First-principles data

Task: estimate the r²SCAN result for V at the [1-100](11-21) STGB in hcp Ru (tilt axis [1-100], boundary plane (11-21)) (replacing Ru at the grain-boundary plane, solute density 1/0.84 nm⁻²) (remark: this method missed its lab check).
Answer: segregation energy ΔE_seg from a bulk Ru substitutional site (negative if bound) -0.27 eV